Within LDA, ScCoIr₂B₂ (Cccm, #66) (biaxially strained by +1% in the (010) plane) is found to have a density of states N(E) averaged over approximately E_F ± 0.4 eV of 0.484 states/eV per atom.
AgIn₂PSe₂ (I4̄m2, #119) was studied in optPBE-vdW, where its lowest zone-center optical phonon frequency (negative if imaginary) equals 25.89 cm-1.
Within r2SCAN, TiCuB (Cmcm, #63) (biaxially strained by -2.25% in the (001) plane) is found to have a lowest zone-center optical phonon frequency (negative if imaginary) of 192.6 cm-1.
Within r2SCAN, iron diboride (P6/mmm, #191) (fixed MoB₂ cell) is found to have a density of states N(E) averaged over approximately E_F ± 0.2 eV of 0.341 states/eV per atom, an average Fermi velocity of 4.445 10⁵ m/s, a spin polarization P close to the Fermi level of -59.13 % and a largest local magnetic moment (spin contribution) of 3.224 Bohr magnetons.